Simulation summary

| crystal | symmetry | functional | modulus of rigidity [GPa] | Young's modulus E [GPa] | Poisson coefficient | density ρ [g/cc] | bulk modulus [GPa] | universal elastic anisotropy (A$_U$) | measured |
|---|---|---|---|---|---|---|---|---|---|
| BaAg$_2$GeTe$_3$S | No. 1 | r2SCAN+rVV10 | 11.7 | 31.0 | 0.33 | 5.85 | 28.4 | 3.7 | - |
| ScPd5P | P4/mmm | r²SCAN | 60.9 | 163 | 0.34 | 9.40 | 171 | 0.47 | - |
| Sr$_3$NiInO$_6$ | No. 15 | r2SCAN+U | 62.9 | 160 | 0.28 | 5.93 | 118 | 0.42 | - |
| Ni$_2$Ru | No. 12 | r²SCAN | 116 | 300 | 0.30 | 10.4 | 244 | 0.84 | - |
| La3Mg4Ge4 | Immm | r²SCAN | 39.2 | 97.0 | 0.24 | 5.07 | 60.7 | 0.31 | - |
| K$_3$GaSe$_3$ | No. 14 | r2SCAN+rVV10 | 6.6 | 17.8 | 0.35 | 3.32 | 18.7 | 4.7 | - |
| wurtzite BeSe | - | r²SCAN | 56.2 | 136 | 0.21 | 4.24 | 79.4 | 0.16 | BeSe (sphalerite, F-43m): density 4.315 g/cm³; BeSe (zincblende, F-43m): bulk modulus 92 GPa |
| Mg$_{12}$In$_6$Al | No. 148 | r²SCAN | 10.7 | 29.6 | 0.38 | 3.75 | 40.3 | 3.9 | - |
| Ba$_2$GaAsO | No. 11 | r2SCAN+rVV10 | 17.3 | 45.8 | 0.32 | 5.38 | 38.1 | 5.0 | - |
| ordered W$_{0.2}$Mo$_{0.8}$ | No. 12 | r²SCAN | 133 | 345 | 0.30 | 12 | 282 | 0.18 | - |
| Sr2RhAu3Ga4 | P-4m2 | r²SCAN | 16.2 | 45.6 | 0.41 | 9.24 | 78.1 | 8.6 | - |
| γ-MnSe | - | r²SCAN | 14.4 | 39.6 | 0.37 | 4.44 | 52.1 | 0.15 | MnSe (α, NaCl type, Fm-3m): density 5.47 g/cm³ (X-ray lattice constant) |
| diamond cubic Si | Fd-3m | r²SCAN | 68.5 | 166 | 0.21 | 2.31 | 96.9 | 0.22 | shear modulus 64.1 GPa, Young's modulus 160 GPa (298 K), Poisson's ratio 0.279, density 2329 kg/m³ (diamond cubic, 298 K), bulk modulus 99 GPa (experimental reference value) |
| ekanite (Ca$_2$ThSi$_8$O$_{20}$) | - | r²SCAN | 52.6 | 139 | 0.32 | 3.38 | 127 | 0.09 | density 3.36 g/cm³ (ekanite, single crystal, calculated from X-ray cell) |
| Ti6IrZn5 | Cmmm | r²SCAN | 50.4 | 135 | 0.34 | 7.38 | 141 | 5.2 | - |
| Zr2Ni2Sn | P4/mbm | r²SCAN | 67.1 | 174 | 0.30 | 8.14 | 146 | 0.11 | - |
| Bi$_2$MnCrO$_6$ | No. 1 | r2SCAN+U | 62.6 | 159 | 0.27 | 8.37 | 108 | 0.51 | - |
| LaZrTaIr2 | I-4m2 | r²SCAN | 47.1 | 128 | 0.36 | 12.1 | 148 | 0.46 | - |
| ordered Hf$_{0.5}$Zr$_{0.5}$Se$_3$ | No. 6 | r2SCAN+rVV10 | 23.5 | 58.5 | 0.25 | 6.47 | 34.8 | 2.3 | - |
| LaMgAuZn | No. 216 | r²SCAN | 16.9 | 46.8 | 0.38 | 7.86 | 67.0 | 0.19 | - |
| Y8GeP3Se4 | R-3m | r²SCAN | 55.3 | 136 | 0.23 | 5.19 | 82.3 | 0.59 | - |
| Ni3Rh4 | Cm | r²SCAN | 114 | 294 | 0.29 | 11.1 | 231 | 0.62 | - |
| Ca$_6$AlSb$_2$ | No. 189 | r2SCAN+rVV10 | 20.1 | 51.0 | 0.27 | 3.02 | 36.7 | 0.86 | - |
| Ca$_3$CuSi$_3$ | No. 12 | r²SCAN | 44.0 | 105 | 0.19 | 2.98 | 54.9 | 0.34 | - |